Calculated properties

ordered YTiSn0.75Ge0.25 (I4mm, tetragonal) by PET-OMat-S (machine-learned potential) -> atomic volume 23.5 Å3/atom